First-principles data

compound	symmetry	system	theory	mean atomic volume [Å³/atom]
Cl1 H1 S1 Zr1	R3m, #160	+1.2% uniaxial strain along [1-100]	HSE06+D3(BJ)	16.2
Pt4 Sb4 Sc1 Y3	P4̄3m, #215	-	DFT-LDA	22.0
Mg1 Pt1 Sc1	Cmcm, #63	-4.5% biaxial strain in the (001) plane	DFT (r2SCAN)	17.9
ScGaAlN3	Imm2	at 5 GPa	DFT (r2SCAN)	9.5
Ge2 Hf1 Mo1	R3̄m, #166	-	BEEF-vdW	18.5
Sb2GaN2As	P3m1	-	SCAN	19.0
TiNiPd2	P4/mmm	at 3 GPa	DFT (r2SCAN)	13.5
As2 Cd2 Ge2 P2 Pb1 Sn1	P1, #1	+0.8% biaxial strain in the (100) plane	MACE-MPA-0 (machine-learned potential)	25.1
Al3 Ge1 La1	I4mm, #107	-	DFT-LDA	19.8
Mg3ZnO4	P-6m2	-	SevenNet-0 (machine-learned potential)	11.5
Pt1 Ta5	Cmmm, #65	-	PET-OMat-S (machine-learned potential)	17.7
Ag1 Al6 Ba2 Cu1	R3̄m, #166	-	HISS	23.7
Mg2AsH	R-3m	-	DFT (r2SCAN)	15.6
Cu3Au-type PtCu₃	-	+2% uniaxial strain along [110]	DFT (PBEsol)	12.4
Sr2NiAl	R3m	-	PET-OMat-S (machine-learned potential)	32.9
Sr2BN2H	R-3m	-	DFT-LDA	17.6